Simulation summary

Si2 Y1 [Fm-3m]; LDA (remark: doubtful: it includes the strain energy of another functional's geometry); E_f 0.16 eV per atom
Cr1 Mn2 O6 Zn1 [R3]; r²SCAN; magnetization M 0.40 μB/atom
Ge1 Ir2 Si1 Sr2 [P4mm]; HSE (remark: doubtful: it includes the strain energy of another functional's geometry); E_f -0.77 eV per atom
Fe1 Ni1 Pt6 [P4/mmm]; GGA-PBEsol; average volume per atom 14.1 Å3/atom